Computed values

crystal  symmetry  system  theory  remark  result
gas-phase reaction BiMe2Ph → BiMe2 + Ph  -  -  ωB97M-V//PBE0-D3(BJ)  not checked against measurements  BDE_298 254.9 kJ mol⁻¹; free energy change ΔG for the reaction at 298 K, 1 bar 203 kJ mol⁻¹; free energy change ΔG for the reaction at 500 K, 1 bar 165 kJ mol⁻¹; free energy change ΔG for the reaction at 700 K, 1 bar 129 kJ mol⁻¹
the transition state of the gas-phase abstraction ZrCl4 + SiCl3 → ZrCl3 + SiCl4  -  doublet path  ωB97X-D3(BJ)  -  r_Zr–Cl (breaking bond) 2.49 angstrom; Mayer bond order of the breaking Zr–Cl bond 0.67; distance between the Si and Cl atoms of the bond being made 2.47 angstrom; Mayer bond index for the forming Si-Cl bond 0.52
H-transfer step from adsorbed CH₂ to the Pt(111) surface, CH₂* → CH* + H*  -  -  rev-vdW-DF2  this method missed its lab check  activation energy (E_a) relative to the adsorbed reactant state 0.18 eV
Ir  Fm-3m  Al-Al pair (Al on Ir's site), 108-site supercell, 4.72 Å apart, on lattice sites 4.72 Å apart, sharing 2 host neighbours  PBEsol on rescaled r2SCAN geometries  the same calculation in r2SCAN missed its lab check on indium's pairs in Cu and Ag  pair binding energy (positive when binding is favorable) -0.047 eV